Simulation summary

compound	space group	system	functional	bulk modulus [GPa]	observed
MgAl2O4	Fd-3m	on the lattice of MgRh2O4	GGA-PBEsol	97	unstrained MgAl2O4 (spinel, Fd-3m): bulk modulus 197 GPa